Within HSE, Ga replacing Cr in AlB2-type B₂Cr (1/8 substitution) (remark: doubtful: it includes the strain energy of another functional's geometry) is found to have an energy of substitution of 2.87 eV.
Within HSE, Ru substituting for Mo (site 2 of 2) in β′-MoO3 (space group P21/c) (1 in 8) (remark: doubtful) is found to have an energy of substitution of 5.87 eV.
Vanadium replacing Ti in MoTi₂Zr (space group P4/mmm, #123) (1/16 substitution) was studied in HSE (remark: doubtful: the cells may differ in a second way, such as a distortion that only some of them made, so their differences needn't come from the stated change), where its energy of substitution equals -0.15 eV.
Within N12, Zr substituting for Ta (site 2 of 2) in SrTa2V2O11 (space group Cm) (1 in 4) (remark: doubtful: it includes the strain energy of another functional's geometry) is found to have an energy of substitution of 1.14 eV.